DFT results

According to r2SCAN+rVV10, Cd2GeSiP4 (space group I-4, No. 82) (temperature: 300) has a lattice thermal conductivity along c at 300 K by the Boltzmann equation in r2SCAN of 12.04 W/(m K).
At the DFT-r2SCAN level, RaCu2O4 (space group Cmmm, No. 65) (temperature: 300) shows a lattice thermal conductivity along c at 300 K by the Boltzmann equation in r2SCAN of 4.87 W/(m K).
At the DFT-r2SCAN level, BaSiI (space group I-4, No. 82) (temperature: 300) shows a lattice thermal conductivity along c at 300 K by the Boltzmann equation in r2SCAN of 0.29 W/(m K).
At the DFT-r2SCAN level, 3R-CuAlO2 (temperature: 300) shows a lattice thermal conductivity along c at 300 K by the Boltzmann equation in r2SCAN of 75.89 W/(m K). In experiments on it, the thermal conductivity is 3.5 W/(m K) (delafossite, 298 K).
According to DFT-r2SCAN, Al2SiO5 (space group I41/amd, No. 141) (temperature: 300) has a lattice thermal conductivity along c at 300 K by the Boltzmann equation in r2SCAN of 9.36 W/(m K). In experiments on Al2SiO5 (sillimanite, Pnma), the thermal conductivity is 9.09 W/(m K) (polycrystal, 298 K).
At the DFT-r2SCAN level, orthorhombic MgGeN2 (space group Pna21, No. 33) (temperature: 300) shows a lattice thermal conductivity along c at 300 K by the Boltzmann equation in r2SCAN of 67.63 W/(m K).
At the r2SCAN+rVV10 level, BaMg2Bi2 (space group P-3m1, No. 164) (temperature: 300) shows a lattice thermal conductivity along c at 300 K by the Boltzmann equation in r2SCAN of 6.76 W/(m K).
According to r2SCAN+rVV10, Cd2In6Sn2AsP9 (space group C2, No. 5) (temperature: 300) has a lattice thermal conductivity along c at 300 K by the Boltzmann equation in r2SCAN of 22.38 W/(m K).
According to DFT-r2SCAN, SnGe2O6 (space group P42/mnm) (temperature: 300) has a lattice thermal conductivity along c at 300 K by the Boltzmann equation in r2SCAN of 27.91 W/(m K).
At the DFT-r2SCAN level, Cu2HgSiSe4 (space group I-42m, No. 121) (temperature: 300) shows a lattice thermal conductivity along c at 300 K by the Boltzmann equation in r2SCAN of 1.16 W/(m K).
At the DFT-r2SCAN level, AlSnPO6 (space group P312) (temperature: 300, grain: 20) shows a lattice thermal conductivity along c at 300 K by the Boltzmann equation in r2SCAN of 29.59 W/(m K).
At the DFT-r2SCAN level, Cu6HfTaTe7I (space group R3m, No. 160) (temperature: 300) shows a lattice thermal conductivity along c at 300 K by the Boltzmann equation in r2SCAN of 0.98 W/(m K).